Calculations on the (11-20) surface of SrMgZn [P-6m2] (12.0 Å film) with LDA (remark: doubtful: it includes the strain energy of another functional's geometry) yield a surface formation energy of 0.7 J/m^2.